Formula & Space group & System & Functional & Remark & Energy of formation [eV/atom] & measured \\
\hline
Nb$_6$O$_3$SiC$_2$ & C2, no. 5 & - & DFT (r2SCAN) & - & -1.03 & - \\
Hf$_5$CN$_4$ & I4/m, no. 87 & - & DFT-PBEsol & doubtful: it includes the strain energy of another functional's geometry & -1.75 & - \\
ordered Hf$_{0.5}$Zr$_{0.5}$Se$_2$ & C2/m, no. 12 & two-dimensional structure, 1 monolayer & PET-OMAD-S+D3(BJ) (machine-learned potential) & - & -1.13 & - \\
Zr2NiPtGe2 & P-4m2 & - & DFT (LDA) & doubtful: it includes the strain energy of another functional's geometry & -0.94 & - \\
Li$_2$PtF$_6$ & P4$_2$/mnm, no. 136 & - & DFT (LDA) & - & -2.43 & - \\
Y3InGa2N6 & Cm & - & DFT (r2SCAN) & - & -0.93 & - \\
SnSi$_2$Ge$_3$ & I$\bar{4}$m2, no. 119 & - & DFT (LDA) & doubtful: it includes the strain energy of another functional's geometry & 0.08 & - \\
ordered In$_{0.5}$Ga$_{0.5}$Se & R3m, no. 160 & two-dimensional structure, 1 monolayer & PBE+D3(BJ) & - & -0.43 & - \\
ordered Cd$_{0.5}$Hg$_{0.5}$S$_{0.5}$Te$_{0.5}$ & P3m1, no. 156 & - & SevenNet-l3i5 (machine-learned potential) & - & -0.29 & - \\
RbO & Immm, no. 71 & - & LAK & doubtful: it includes the strain energy of another functional's geometry & -1.23 & formation enthalpy -472 kJ/mol for Rb2O2, or -1.22 eV/atom (298 K) \\
In$_2$GaSe$_3$ & Cm, no. 8 & - & PBE+D3(BJ) & - & -0.49 & - \\
TiO$_2$(B) & C2/m, no. 12 & - & LAK & doubtful: it includes the strain energy of another functional's geometry & -3.40 & TiO2 (rutile, P42/mnm): formation enthalpy -944.6 kJ/mol (298.15 K) \\
ordered CaSn$_{0.5}$Ge$_{0.5}$ & Amm2, no. 38 & - & DFT (r2SCAN) & - & -0.73 & - \\
Ir$_2$RhCo$_9$ & P$\bar{6}$2m, no. 189 & - & RPBE & doubtful: it includes the strain energy of another functional's geometry & 0.05 & - \\
Nb$_3$B$_2$ & P4/mbm, no. 127 & - & DFT-PBE & - & -0.67 & - \\
LaPt$_5$ & P6/mmm, no. 191 & - & DFT (r2SCAN) & doubtful: it includes the strain energy of another functional's geometry & -0.84 & - \\
Na2TeO3 & P-3 & - & DFT-PBEsol & - & -1.50 & Na2TeO3 (P21/c): formation enthalpy -1003 kJ/mol \\
ordered Hf$_{0.5}$Ti$_{0.5}$N & C2/m, no. 12 & - & PET-OMAD-S (machine-learned potential) & - & -1.93 & - \\
Cd8TeSe7 & P3m1 & - & DFT (r2SCAN) & doubtful: it includes the strain energy of another functional's geometry & -0.72 & - \\
InGaTe2 & R-3m & - & BLYP & doubtful: it includes the strain energy of another functional's geometry & -0.15 & - \\
SiSe$_2$ & - & two-dimensional structure & DFT-PBEsol & doubtful: it includes the strain energy of another functional's geometry & -0.39 & - \\
TiVSi$_4$ & Amm2, no. 38 & - & BLYP & doubtful: it includes the strain energy of another functional's geometry & -0.10 & - \\
PdAu & P$\bar{6}$m2, no. 187 & - & DFT-PBEsol & - & -0.04 & - \\
beta-tridymite SiO2 & P63/mmc & - & SCAN & doubtful: it includes the strain energy of another functional's geometry & -3.07 & SiO2 (crII): formation enthalpy -910.7 kJ/mol (298.15 K) \\
Ga$_2$Al$_2$NAs$_2$P & Cm, no. 8 & - & MACE-MPA-0 (machine-learned potential) & - & -0.44 & - \\
MgHgSi2S6 & R3 & - & DFT-PBEsol & - & -0.64 & - \\
ordered Ga$_{0.5}$Al$_{0.5}$As$_{0.5}$Sb$_{0.5}$ & R3m, no. 160 & - & DFT (LDA) & - & -0.24 & - \\
NaSr$_2$O$_6$Cl & Fm$\bar{3}$m, no. 225 & - & DFT-PBEsol & - & -1.42 & - \\
Be4AgLi3P4 & I4mm, #107 & - & optB88-vdW & doubtful: it includes the strain energy of another functional's geometry & -0.51 & - \\
ordered SnS$_{1.5}$Te$_{0.25}$Se$_{0.25}$ & R3m, no. 160 & - & DFT (r2SCAN) & - & -0.44 & - \\
AlIn5Te3Se3 & - & sheet & DFT-PBEsol & - & -0.39 & - \\
Ce$_2$TeI$_2$ & R$\bar{3}$m, no. 166 & - & PET-OMat-S (machine-learned potential) & doubtful: it includes the strain energy of another functional's geometry & -1.40 & - \\